Relaxed structures from a DFT study of these cases:
- a regular Ge-Ge bond with added F near the interface of nitrided GeO2 on Ge(001)
- a regular Ge-Ge bond near the interface of nitrided GeO2 on Ge(001)

They can include metastable forms and reference structures, such as a clean host or a free molecule. Learned potentials proposed many of the starting structures, and made any amorphous part.

A periodic cell (FGe125H4N8O56, net moment 1 μB), relaxed in r2SCAN:
194
Lattice="11.3532 0 0 0 11.3532 0 0.4159 -0.037 28.0251" pbc="T T T"
O 5.554 0.054 0.111
O 0.012 5.976 0.144
O 5.682 5.471 0.161
Ge 1.216 0.987 0.792
Ge 10.215 4.321 0.836
Ge 6.94 6.601 0.768
Ge 4.519 10.078 0.788
Ge 4.457 4.418 0.938
Ge 10.681 10.623 0.893
Ge 1.451 7.003 1.029
Ge 7.383 1.572 1.226
F 8.679 2.879 1.485
Ge 5.886 8.482 2.065
Ge 0.296 2.828 2.18
Ge 0.102 8.67 2.178
Ge 2.935 11.299 2.229
Ge 8.618 5.636 2.253
Ge 8.829 11.325 2.327
Ge 5.694 2.841 2.38
Ge 2.959 5.652 2.384
Ge 10.069 7.142 3.588
Ge 4.436 7.173 3.639
Ge 7.32 9.847 3.588
Ge 4.325 1.35 3.709
Ge 10.139 1.516 3.708
Ge 1.604 4.179 3.745
Ge 7.235 4.237 3.74
Ge 1.596 9.884 3.716
Ge 0.132 5.667 5.029
Ge 5.858 11.284 5.014
Ge 0.18 0.019 5.077
Ge 8.673 2.843 5.144
Ge 5.822 5.713 5.08
Ge 3.018 8.5 5.128
Ge 8.672 8.482 5.095
Ge 2.978 2.772 5.178
Ge 7.254 1.365 6.488
Ge 4.419 4.253 6.506
Ge 10.089 4.283 6.524
Ge 1.579 7.043 6.492
Ge 7.241 7.097 6.529
Ge 4.447 9.925 6.516
Ge 10.108 9.937 6.488
Ge 1.551 1.378 6.581
Ge 0.126 2.829 7.949
Ge 5.838 2.808 7.891
Ge 2.988 5.644 7.941
Ge 8.667 5.684 7.927
Ge 0.173 8.492 7.888
Ge 3.004 11.313 7.935
Ge 8.679 11.334 7.926
Ge 5.825 8.5 7.957
Ge 4.412 1.4 9.323
Ge 7.242 4.249 9.307
Ge 10.1 7.102 9.33
Ge 1.6 9.87 9.345
Ge 10.068 1.413 9.389
Ge 1.569 4.225 9.365
Ge 4.401 7.069 9.385
Ge 7.267 9.922 9.35
Ge 5.832 -0.006 10.735
Ge 0.16 5.685 10.747
Ge 0.168 11.284 10.735
Ge 2.995 2.787 10.759
Ge 8.623 2.878 10.765
Ge 5.84 5.63 10.769
Ge 2.991 8.481 10.83
Ge 8.681 8.497 10.757
Ge 1.601 1.32 12.158
Ge 7.173 1.469 12.156
Ge 4.416 4.197 12.181
Ge 10.053 4.324 12.165
Ge 1.552 7.047 12.248
Ge 7.275 7.069 12.177
Ge 4.47 9.924 12.202
Ge 10.113 9.885 12.183
Ge 8.649 0.047 13.434
Ge 11.459 2.784 13.411
Ge 3.01 5.578 13.595
Ge 5.89 8.479 13.611
Ge 3.068 11.322 13.645
Ge 5.749 2.794 13.7
Ge 8.685 5.755 13.688
Ge 11.454 8.44 13.688
Ge 10.027 1.449 14.851
Ge 1.497 4.089 14.862
Ge 7.333 10.024 14.916
Ge 7.266 4.235 14.993
Ge 4.442 7.034 14.984
Ge 1.627 9.873 14.988
Ge 4.364 1.366 15.252
Ge 9.975 7.201 15.311
Ge 11.548 0.084 16.142
Ge 8.712 2.856 16.339
Ge 0.317 5.679 16.256
Ge 2.744 8.114 16.346
Ge 6.003 5.787 16.396
Ge 2.507 2.549 16.506
Ge 9.034 9.273 16.52
Ge 5.953 11.267 16.5
O 1.682 6.736 16.578
O 7.189 7.047 16.894
N 1.2 1.331 17.182
H 9.646 3.696 17.203
N 10.444 10.32 17.187
O 4.939 10.164 17.47
Ge 7.232 1.579 17.777
O 11.521 4.764 17.807
N 2.951 3.622 18.006
O 5.388 5.257 17.976
O 5.701 2.464 18.068
O 3.18 8.191 18.056
N 8.055 9.402 18.129
Ge 7.307 7.78 18.499
Ge 4.691 3.778 18.596
Ge 4.536 9.011 18.726
Ge 1.544 0.647 18.823
Ge 11.106 9.623 18.771
O 1.385 10.247 18.796
Ge 1.553 4.46 18.86
O 11.208 7.878 18.854
O 3.209 0.959 19.237
O 5.74 7.859 19.226
N 8.202 1.127 19.328
O 8.396 6.842 19.45
Ge 8.441 10.621 19.507
O 1.88 6.002 19.618
O 8.539 4.029 19.82
O 0.417 0.964 20.117
O 10.05 10.181 20.065
Ge 0.471 6.886 20.166
O 0.994 3.604 20.272
O 4.814 3.8 20.349
O 4.126 9.71 20.261
Ge 3.908 0.029 20.552
Ge 8.459 2.449 20.632
Ge 8.85 5.601 20.555
O 7.27 10.12 20.692
O 5.403 0.875 20.81
O 10.556 5.869 20.848
Ge 11.637 2.326 21.186
Ge 5.398 2.526 21.406
O 1.106 7.904 21.434
O 9.934 2.401 21.603
O 7.108 2.669 21.778
O 2.86 0.122 21.93
O 7.932 5.717 22.054
Ge 7.401 10.033 22.425
O 1.219 2.247 22.685
O 4.218 2.572 22.725
O 8.254 8.503 22.658
O 5.673 7.436 22.94
Ge 2.802 1.534 22.96
Ge 7.39 7.05 23.042
O 8.511 11.284 23.03
Ge 1.496 7.46 23.063
H 6.034 10.141 23.051
O 1.64 5.684 23.235
O 3.024 8.157 23.561
O 11.531 8.214 23.957
Ge 4.468 7.385 24.201
O 3.03 0.821 24.537
O 4.188 5.687 24.56
Ge 2.537 5.126 24.663
O 7.555 6.736 24.737
Ge 8.711 0.05 24.768
O 2.663 3.441 25.12
Ge 11.109 9.329 25.232
O 0.5 10.924 25.166
O 9.513 1.535 25.26
O 9.439 9.872 25.278
O 7.032 -0.009 25.368
H 7.098 3.978 25.535
O 10.267 5.877 25.554
N 8.087 4.135 25.694
O 4.886 8.204 25.701
Ge 2.078 0.017 25.762
Ge 8.531 5.862 25.862
O 1.762 6.12 25.874
O 5.091 1.963 26.091
O 2.6 9.767 26.197
Ge 8.973 2.754 26.443
Ge 3.468 2.579 26.476
Ge 11.557 6.56 26.477
Ge 6.385 0.941 26.684
O 11.37 8.298 26.657
Ge 3.854 8.831 26.993
N 2.303 1.269 27.07
O 10.364 3.477 27.272
O 8.359 6.797 27.342
N 7.765 1.83 27.448
H 10.476 10.362 27.546
O 3.724 3.781 27.728
O 3.021 7.504 27.821

A periodic cell (FGe125H4N8O56, net moment 1 μB), relaxed in r2SCAN:
194
Lattice="11.3532 0 0 0 11.3532 0 0.4159 -0.037 28.0251" pbc="T T T"
O 5.448 0.143 0.174
O 5.705 5.495 0.211
O 0.229 6.274 0.232
Ge 9.721 3.36 0.755
Ge 7.008 6.586 0.789
Ge 4.53 10.081 0.763
Ge 1.224 0.971 0.866
Ge 4.487 4.453 0.993
Ge 1.565 7.161 1.05
Ge 10.662 10.656 0.958
Ge 7.692 1.968 1.105
Ge 5.928 8.504 2.07
Ge 0.243 2.813 2.222
Ge 8.809 0.154 2.308
Ge 5.835 2.906 2.344
Ge 0.182 8.754 2.26
Ge 2.973 11.291 2.263
Ge 8.599 5.634 2.43
Ge 2.993 5.744 2.396
Ge 4.407 1.403 3.646
Ge 10.087 7.205 3.608
Ge 7.335 9.947 3.554
Ge 1.577 4.271 3.695
Ge 4.472 7.22 3.673
Ge 10.157 1.528 3.799
Ge 1.612 9.971 3.808
Ge 7.185 4.295 3.867
Ge 5.877 11.339 5.024
Ge 2.996 2.831 5.099
Ge 0.138 5.735 5.051
Ge 8.688 8.581 5.09
Ge 0.195 0.07 5.178
Ge 8.686 2.894 5.195
Ge 5.798 5.788 5.181
Ge 3.047 8.55 5.159
Ge 7.263 1.406 6.513
Ge 4.385 4.292 6.528
Ge 10.107 4.341 6.548
Ge 1.598 7.092 6.511
Ge 7.276 7.179 6.545
Ge 4.473 9.977 6.534
Ge 10.111 9.98 6.541
Ge 1.601 1.462 6.587
Ge 3.036 0.023 7.948
Ge 5.835 2.853 7.901
Ge 8.691 5.751 7.947
Ge 0.185 8.529 7.916
Ge 8.683 0.028 7.964
Ge 0.165 2.898 7.968
Ge 2.982 5.686 7.975
Ge 5.853 8.56 7.983
Ge 7.253 4.299 9.304
Ge 1.622 9.921 9.346
Ge 4.433 1.445 9.351
Ge 10.092 1.465 9.391
Ge 1.581 4.278 9.408
Ge 4.421 7.113 9.391
Ge 10.123 7.142 9.363
Ge 7.282 9.967 9.387
Ge 0.189 11.332 10.739
Ge 5.847 0.035 10.763
Ge 3.013 2.831 10.781
Ge 8.64 2.926 10.766
Ge 0.171 5.725 10.786
Ge 5.857 5.672 10.777
Ge 3.009 8.524 10.836
Ge 8.698 8.536 10.78
Ge 1.617 1.359 12.167
Ge 7.196 1.508 12.163
Ge 4.438 4.237 12.194
Ge 10.063 4.356 12.184
Ge 7.29 7.101 12.189
Ge 10.133 9.927 12.188
Ge 4.485 9.957 12.215
Ge 1.576 7.087 12.261
Ge 8.672 0.087 13.443
Ge 11.468 2.81 13.426
Ge 3.035 5.616 13.613
Ge 5.904 8.505 13.622
Ge 3.078 -0.002 13.651
Ge 5.768 2.822 13.707
Ge 8.69 5.776 13.7
Ge 11.475 8.479 13.691
Ge 10.046 1.473 14.877
Ge 1.524 4.106 14.863
Ge 7.359 10.043 14.909
Ge 7.282 4.246 15.006
Ge 4.467 7.061 15.01
Ge 1.642 9.901 14.995
Ge 4.384 1.382 15.253
Ge 9.997 7.216 15.299
Ge 11.561 0.095 16.162
Ge 0.339 5.697 16.249
Ge 2.756 8.146 16.349
Ge 8.722 2.872 16.366
Ge 6.021 5.785 16.409
Ge 2.522 2.552 16.514
Ge 9.057 9.269 16.504
Ge 5.974 11.277 16.497
O 1.694 6.766 16.564
O 7.244 7.007 16.899
N 1.218 1.337 17.198
H 9.651 3.719 17.225
N 10.455 10.32 17.191
O 4.941 10.183 17.455
Ge 7.234 1.581 17.79
O 11.534 4.77 17.787
N 2.963 3.629 18.002
O 5.409 5.24 17.983
O 5.691 2.446 18.07
O 3.157 8.244 18.06
N 8.073 9.378 18.095
Ge 7.317 7.768 18.495
Ge 4.697 3.771 18.607
Ge 4.54 9.033 18.719
Ge 1.535 0.655 18.849
Ge 11.097 9.622 18.789
O 1.373 10.256 18.814
Ge 1.557 4.458 18.853
O 11.211 7.879 18.865
O 5.717 7.832 19.152
O 3.193 0.967 19.288
N 8.176 1.101 19.344
O 8.367 6.837 19.494
Ge 8.412 10.594 19.489
O 1.889 5.997 19.603
O 8.535 3.99 19.782
O 0.387 0.954 20.128
O 10.016 10.167 20.07
O 0.997 3.569 20.239
Ge 0.48 6.873 20.17
O 4.134 9.71 20.265
O 4.808 3.787 20.357
Ge 8.86 5.554 20.536
O 7.159 10.007 20.543
Ge 3.895 0.021 20.591
Ge 8.44 2.432 20.64
O 5.394 0.862 20.849
O 10.571 5.815 20.793
Ge 11.617 2.327 21.186
Ge 5.383 2.52 21.43
O 1.111 7.863 21.448
O 9.916 2.401 21.606
O 7.094 2.676 21.784
O 2.861 0.1 21.981
O 7.992 5.592 22.06
Ge 7.185 9.841 22.277
O 8.17 8.402 22.532
O 1.204 2.255 22.677
O 4.192 2.575 22.738
H 5.788 9.866 22.839
O 8.186 11.146 22.913
Ge 2.777 1.537 22.98
O 5.715 7.239 22.955
Ge 7.442 6.917 23.06
Ge 1.509 7.447 23.091
O 1.604 5.67 23.3
O 3.088 8.098 23.488
O 11.577 8.328 23.907
Ge 4.49 7.304 24.193
O 2.958 0.907 24.589
O 4.182 5.623 24.586
Ge 8.476 11.244 24.631
O 7.723 6.644 24.731
O 9.249 1.438 24.845
Ge 2.506 5.159 24.751
H 7.533 3.997 25.029
Ge 11.08 9.391 25.193
O 9.378 9.823 25.152
O 0.443 10.999 25.237
O 2.568 3.492 25.281
O 6.874 11.204 25.41
N 8.338 4.11 25.633
O 4.933 8.191 25.646
O 10.415 6.006 25.658
Ge 2.042 0.044 25.804
Ge 8.687 5.848 25.949
O 1.853 6.342 25.856
O 5.049 1.961 26.117
O 2.658 9.795 26.098
Ge 9.018 2.534 26.192
Ge 3.45 2.586 26.558
Ge 11.676 6.718 26.601
Ge 6.335 0.912 26.712
O 11.402 8.458 26.652
Ge 3.927 8.893 26.914
N 2.304 1.246 27.157
O 10.494 2.607 27.152
N 7.803 1.749 27.319
O 8.241 6.909 27.295
H 10.484 10.365 27.612
O 3.729 3.745 27.849
O 3.179 7.616 27.87
F 9.732 4.887 27.997

A periodic cell (FGe125H4N8O56, net moment 1 μB), relaxed in r2SCAN:
194
Lattice="11.3532 0 0 0 11.3532 0 0.4159 -0.037 28.0251" pbc="T T T"
F 0.235 4.422 0.112
O 5.49 0.106 0.193
O 5.643 5.469 0.232
O 11.344 6.911 0.398
Ge 10.016 3.675 0.68
Ge 6.943 6.589 0.753
Ge 4.541 10.088 0.814
Ge 1.221 0.92 0.929
Ge 4.474 4.391 1.038
Ge 10.715 10.574 1.04
Ge 7.846 2.103 1.059
Ge 1.575 7.264 1.152
Ge 8.796 5.514 2.031
Ge 5.897 8.458 2.097
Ge 8.777 0.126 2.236
Ge 0.172 2.661 2.303
Ge 5.886 2.83 2.323
Ge 3.005 11.294 2.308
Ge 2.937 5.672 2.402
Ge 0.25 8.796 2.468
Ge 10.094 7.11 3.522
Ge 7.353 9.901 3.524
Ge 4.441 1.402 3.667
Ge 1.546 4.162 3.682
Ge 7.329 4.304 3.672
Ge 4.444 7.152 3.664
Ge 10.123 1.389 3.831
Ge 1.7 10.012 3.926
Ge 0.142 5.676 5.028
Ge 8.714 8.499 5.04
Ge 5.906 11.3 5.019
Ge 3.017 2.809 5.118
Ge 8.704 2.876 5.144
Ge 5.902 5.736 5.08
Ge 3.098 8.51 5.206
Ge 0.21 0.045 5.26
Ge 7.287 1.391 6.48
Ge 4.464 4.266 6.469
Ge 10.123 4.295 6.532
Ge 1.605 7.043 6.489
Ge 7.294 7.141 6.518
Ge 10.125 9.897 6.526
Ge 1.625 1.459 6.619
Ge 4.521 9.947 6.551
Ge 8.708 -0.007 7.935
Ge 5.861 2.819 7.895
Ge 3.038 5.653 7.934
Ge 8.704 5.71 7.932
Ge 0.204 8.472 7.924
Ge 3.059 -0.011 7.956
Ge 0.181 2.884 7.988
Ge 5.895 8.523 7.99
Ge 4.457 1.416 9.344
Ge 7.272 4.266 9.295
Ge 1.638 9.884 9.338
Ge 10.112 1.427 9.378
Ge 1.624 4.262 9.389
Ge 4.444 7.083 9.377
Ge 10.134 7.097 9.356
Ge 7.315 9.945 9.378
Ge 0.209 11.301 10.738
Ge 5.872 0.008 10.764
Ge 3.036 2.804 10.778
Ge 8.658 2.89 10.761
Ge 5.877 5.641 10.775
Ge 0.199 5.696 10.779
Ge 3.031 8.493 10.831
Ge 8.726 8.511 10.78
Ge 1.637 1.334 12.161
Ge 7.214 1.485 12.163
Ge 4.461 4.206 12.188
Ge 10.084 4.324 12.169
Ge 7.306 7.081 12.178
Ge 4.504 9.929 12.207
Ge 10.156 9.903 12.189
Ge 1.591 7.064 12.25
Ge 8.689 0.061 13.448
Ge 11.486 2.785 13.428
Ge 3.047 5.588 13.599
Ge 5.917 8.479 13.626
Ge 5.787 2.8 13.716
Ge 8.707 5.754 13.689
Ge 11.503 8.458 13.696
Ge 3.098 11.326 13.65
Ge 10.058 1.456 14.877
Ge 1.546 4.086 14.858
Ge 7.367 10.024 14.91
Ge 7.295 4.238 15.006
Ge 4.464 7.033 14.993
Ge 1.667 9.882 15.001
Ge 4.401 1.354 15.255
Ge 10.013 7.195 15.281
Ge 11.575 0.076 16.164
Ge 0.358 5.686 16.238
Ge 8.733 2.862 16.363
Ge 6.009 5.772 16.407
Ge 2.782 8.129 16.369
Ge 2.534 2.526 16.514
Ge 9.075 9.251 16.498
Ge 5.994 11.258 16.517
O 1.687 6.776 16.584
O 7.176 7.054 16.863
N 1.231 1.315 17.2
H 9.662 3.705 17.227
N 10.471 10.299 17.186
O 4.973 10.151 17.472
Ge 7.242 1.589 17.793
O 11.531 4.749 17.76
N 2.955 3.592 18.011
O 5.391 5.236 17.982
O 5.702 2.454 18.081
O 3.217 8.2 18.074
N 8.096 9.365 18.086
Ge 7.335 7.756 18.482
Ge 4.687 3.764 18.619
Ge 1.558 0.63 18.85
Ge 1.535 4.417 18.843
Ge 4.579 9.014 18.751
Ge 11.104 9.61 18.794
O 1.385 10.233 18.8
O 11.247 7.872 18.881
O 5.768 7.829 19.217
O 3.215 0.943 19.285
N 8.211 1.121 19.326
O 8.442 6.745 19.331
Ge 8.416 10.608 19.462
O 1.906 5.948 19.58
O 8.63 3.987 19.808
O 0.433 0.914 20.149
O 10.009 10.163 20.064
O 0.872 3.573 20.209
Ge 0.54 6.87 20.176
O 4.135 9.703 20.281
O 4.762 3.774 20.369
O 7.079 10.1 20.448
Ge 8.903 5.578 20.52
Ge 3.905 0.018 20.61
Ge 8.457 2.43 20.651
O 5.395 0.871 20.87
O 10.592 5.9 20.861
Ge 11.616 2.293 21.194
O 1.298 7.833 21.402
Ge 5.378 2.53 21.451
O 9.919 2.316 21.632
O 7.092 2.728 21.754
O 2.875 0.096 22.003
O 7.957 5.689 21.986
Ge 7.07 9.943 22.186
O 8.095 8.523 22.338
O 1.227 2.268 22.666
H 5.672 9.842 22.742
O 4.205 2.561 22.775
O 7.971 11.32 22.818
Ge 2.782 1.528 23.014
Ge 7.584 7.029 23.047
Ge 1.579 7.509 23.088
O 5.852 7.139 23.257
O 1.581 5.754 23.433
O 3.172 8.109 23.52
O 11.638 8.512 23.719
Ge 4.509 7.315 24.342
Ge 8.36 0.087 24.524
O 8.49 6.955 24.513
O 2.905 0.888 24.622
O 9.09 1.651 24.787
O 4.111 5.676 24.803
Ge 2.427 5.206 24.908
O 9.298 9.997 24.869
Ge 10.956 9.466 25.006
O 2.52 3.509 25.326
O 11.723 11.034 25.258
O 6.816 11.292 25.392
H 6.968 4.201 25.71
N 7.978 4.288 25.681
O 4.924 8.272 25.748
Ge 1.97 0.036 25.841
Ge 8.607 5.955 25.926
O 1.728 6.338 26.04
O 4.969 1.96 26.169
Ge 8.806 2.732 26.158
O 10.307 5.656 26.209
O 2.542 9.77 26.183
O 11 8.398 26.375
Ge 3.369 2.587 26.616
Ge 6.288 0.942 26.747
Ge 11.537 6.763 26.707
O 10.3 2.97 27.02
Ge 3.874 8.946 26.997
N 2.237 1.232 27.197
O 7.972 7.013 27.182
N 7.722 1.852 27.317
H 10.705 10.038 27.701
O 3.697 3.728 27.899
O 3.187 7.626 27.939

A periodic cell (FGe125H4N8O56, charge +1), relaxed in r2SCAN:
194
Lattice="11.3532 0 0 0 11.3532 0 0.4159 -0.037 28.0251" pbc="T T T"
O 5.458 0.123 0.127
O 5.644 5.51 0.149
O 0.215 6.259 0.214
Ge 6.815 6.72 0.746
Ge 4.467 10.121 0.736
Ge 1.227 0.932 0.847
Ge 9.746 3.168 0.821
Ge 10.668 10.621 0.929
Ge 4.451 4.441 0.955
F 9.326 4.996 1.004
Ge 1.562 7.128 1.022
Ge 7.663 1.866 1.101
Ge 5.812 8.568 2.069
Ge 0.215 8.745 2.233
Ge 8.81 0.076 2.302
Ge 0.285 2.719 2.251
Ge 5.826 2.892 2.299
Ge 2.963 11.304 2.259
Ge 2.976 5.717 2.386
Ge 8.388 5.897 2.455
Ge 4.412 1.4 3.637
Ge 10.132 7.222 3.608
Ge 7.324 9.907 3.554
Ge 1.581 4.241 3.695
Ge 4.455 7.185 3.669
Ge 10.17 1.447 3.8
Ge 7.226 4.239 3.811
Ge 1.632 9.95 3.801
Ge 0.142 5.7 5.045
Ge 5.879 11.323 5.01
Ge 3.005 2.812 5.1
Ge 5.841 5.759 5.139
Ge 8.69 8.553 5.091
Ge 0.212 0.023 5.189
Ge 8.724 2.856 5.172
Ge 3.055 8.526 5.159
Ge 7.271 1.391 6.493
Ge 4.412 4.276 6.502
Ge 10.111 4.318 6.545
Ge 1.6 7.072 6.502
Ge 7.282 7.152 6.543
Ge 4.479 9.962 6.526
Ge 10.119 9.95 6.544
Ge 1.609 1.441 6.585
Ge 3.044 0.005 7.946
Ge 5.848 2.837 7.889
Ge 8.697 5.728 7.945
Ge 0.191 8.501 7.918
Ge 8.693 0.013 7.95
Ge 0.176 2.88 7.962
Ge 3.005 5.67 7.954
Ge 5.86 8.544 7.973
Ge 4.446 1.43 9.342
Ge 7.26 4.279 9.301
Ge 1.629 9.902 9.341
Ge 10.101 1.448 9.384
Ge 1.601 4.262 9.392
Ge 4.43 7.1 9.383
Ge 10.132 7.118 9.362
Ge 7.293 9.953 9.375
Ge 0.199 11.318 10.732
Ge 5.86 0.021 10.754
Ge 3.027 2.818 10.773
Ge 8.652 2.91 10.761
Ge 0.191 5.708 10.778
Ge 5.865 5.659 10.77
Ge 3.019 8.51 10.831
Ge 8.709 8.523 10.771
Ge 1.629 1.347 12.159
Ge 7.206 1.495 12.158
Ge 4.447 4.228 12.189
Ge 10.077 4.343 12.175
Ge 7.3 7.092 12.181
Ge 4.496 9.946 12.208
Ge 10.142 9.915 12.181
Ge 1.59 7.074 12.258
Ge 8.684 0.077 13.437
Ge 11.481 2.799 13.418
Ge 3.091 -0.01 13.644
Ge 3.05 5.608 13.615
Ge 5.915 8.497 13.616
Ge 5.779 2.815 13.699
Ge 8.704 5.768 13.69
Ge 11.486 8.469 13.683
Ge 10.058 1.466 14.869
Ge 1.532 4.099 14.858
Ge 7.368 10.038 14.904
Ge 7.292 4.244 14.996
Ge 4.485 7.057 15.013
Ge 1.652 9.894 14.985
Ge 4.395 1.379 15.246
Ge 10.007 7.21 15.294
Ge 11.573 0.091 16.154
Ge 0.349 5.691 16.246
Ge 2.765 8.142 16.342
Ge 8.733 2.87 16.353
Ge 6.042 5.783 16.414
Ge 2.532 2.55 16.508
O 1.711 6.755 16.549
Ge 9.067 9.267 16.497
Ge 5.986 11.277 16.494
O 7.282 6.983 16.918
N 1.232 1.33 17.189
H 9.663 3.718 17.212
N 10.464 10.321 17.181
O 4.941 10.191 17.447
Ge 7.244 1.59 17.783
O 11.542 4.769 17.786
N 2.969 3.625 17.998
O 5.417 5.237 17.98
O 5.696 2.444 18.067
O 3.158 8.252 18.053
N 8.082 9.383 18.088
Ge 7.33 7.774 18.502
Ge 4.702 3.769 18.604
Ge 4.544 9.038 18.709
Ge 1.544 0.657 18.845
Ge 11.104 9.627 18.781
O 1.38 10.259 18.815
Ge 1.567 4.458 18.851
O 11.215 7.883 18.85
O 5.721 7.838 19.135
O 3.198 0.974 19.297
N 8.194 1.124 19.333
Ge 8.426 10.613 19.47
O 1.902 6.003 19.589
O 8.358 6.879 19.557
O 8.539 4.024 19.806
O 0.391 0.968 20.116
O 10.023 10.176 20.061
Ge 0.495 6.883 20.151
O 1.014 3.588 20.253
O 4.144 9.711 20.259
O 4.806 3.787 20.355
O 7.158 10.051 20.522
Ge 3.905 0.021 20.59
Ge 8.45 2.45 20.639
Ge 8.876 5.581 20.566
O 10.591 5.837 20.804
O 5.401 0.865 20.857
Ge 11.627 2.336 21.181
Ge 5.39 2.527 21.428
O 1.136 7.883 21.424
O 9.927 2.413 21.606
O 7.101 2.69 21.781
O 2.879 0.091 21.991
O 8.047 5.638 22.12
Ge 7.201 9.918 22.255
O 8.179 8.473 22.501
O 1.211 2.246 22.676
O 4.203 2.578 22.745
H 5.815 9.936 22.848
O 8.217 11.229 22.872
Ge 2.789 1.537 22.972
O 5.738 7.253 22.986
Ge 7.477 6.992 23.06
Ge 1.514 7.451 23.062
O 1.627 5.674 23.263
O 3.079 8.114 23.502
O 11.545 8.273 23.893
Ge 4.489 7.324 24.194
Ge 8.498 -0.015 24.589
O 2.967 0.91 24.594
O 4.178 5.649 24.617
Ge 2.501 5.165 24.727
O 7.839 6.872 24.749
O 9.263 1.538 24.871
Ge 11.043 9.378 25.143
O 9.365 9.894 25.112
O 0.438 10.975 25.191
O 2.558 3.497 25.254
O 6.878 11.269 25.337
H 7.104 4.092 25.509
O 4.931 8.217 25.65
N 8.091 4.197 25.717
Ge 2.027 0.026 25.776
O 10.363 5.779 25.824
O 1.802 6.338 25.819
Ge 8.619 5.898 25.944
O 5.053 2.002 26.123
O 2.597 9.767 26.123
Ge 8.903 2.652 26.178
Ge 3.42 2.576 26.526
Ge 11.634 6.679 26.583
O 11.271 8.401 26.596
Ge 6.324 0.914 26.672
Ge 3.894 8.882 26.909
N 2.273 1.237 27.131
O 10.379 3.02 27.093
N 7.798 1.738 27.305
O 8.301 6.871 27.387
H 10.501 10.334 27.578
O 3.684 3.728 27.834
O 3.187 7.571 27.847
